Calculated properties

At the BEEF-vdW level, Se replacing As in trigonal In2GaP2As (space group P-3m1) (sublattice concentration 1/4) shows a substitution energy E_sub of -1.08 eV.
According to r2SCAN meta-GGA, Fe replacing Al (next to 2 As and 2 P) in triclinic In6Al2P5As3 (space group P1) (sublattice concentration 1/4) has a substitution energy E_sub of 1.95 eV.
At the MACE-MPA-0 (machine-learned potential) level, Cr substituting for W in delta-WN (space group P-6m2) (1 in 18) shows a substitution energy E_sub of -0.71 eV.
According to MACE-MPA-0 (machine-learned potential), Mg replacing Ga in SC16 gallium arsenide (sublattice concentration 1/16) has a substitution energy E_sub of -0.20 eV.